At the r²SCAN+rVV10 level, H2TeCl6 (space group C2/c) shows a nearest neighbours (H–Cl) of 1.30 Å and a nearest neighbours (Te–Cl) of 2.34 Å.
At the r2SCAN level, Ba3Pt2In (space group No. 14) shows a nearest neighbours (Pt–In) of 2.74 Å and a nearest neighbours (Ba–Pt) of 3.07 Å.
According to r2SCAN, CeCuSi (space group No. 194) has a nearest neighbours (Cu–Si) of 2.41 Å and a nearest neighbours (Ce–Cu) of 3.16 Å.
At the r²SCAN+U level, SrCeVO4 (space group I4mm) shows a nearest neighbours (V–O) of 1.93 Å, a nearest neighbours (Ce–O) of 2.29 Å and a nearest neighbours (Sr–O) of 2.41 Å.